First-principles data

Within r2SCAN, tetragonal NbP [I4$_{1}$md] is found to have a volume of 16.0 Å³ per atom.

Within r2SCAN, tetragonal EuGe$_{4}$Mn$_{4}$Nd [P4/mmm] is found to have a volume of 19.1 Å³ per atom.

rhombohedral Sn$_{2}$Te$_{3}$ [R$\bar{3}$m] was studied in r2SCAN+rVV10, where its volume equals 31.7 Å³ per atom.

CdZnSeS [R3m] was studied in r2SCAN+rVV10, where its volume equals 23.7 Å³ per atom.